compound; symmetry; system; theory; ΔHf [eV/atom]
Ni2ReAl; I4/mmm; spin-restricted; r²SCAN; -0.06
La2PtGe2; P42mc; -; GGA-PBEsol; -0.97